DFT results

isolated Pt adatom on strained Al(111) (in-plane ε_xx = ε_yy = −1.5%) / RPBE (remark: the same calculation in r2SCAN+rVV10 missed its lab check on metal adatoms) / adsorption energy from the free atom (negative if bound): -5.571 eV
a single Zr adatom on Re(0001) / r2SCAN+rVV10 (remark: this method missed its lab check on metal adatoms) / adsorption energy from the free atom (negative if bound): -6.469 eV
single Co adatom on Cu(111) with Mn in a quarter of its top layer / RPBE (remark: the same calculation in r2SCAN+rVV10 missed its lab check on metal adatoms; the added element's arrangement is assumed) / adsorption energy from the free atom (negative if bound): -2.577 eV
a single Ni adatom on Rh(100) / PBEsol (remark: the same calculation in r2SCAN+rVV10 missed its lab check on metal adatoms) / adsorption energy from the free atom (negative if bound): -4.885 eV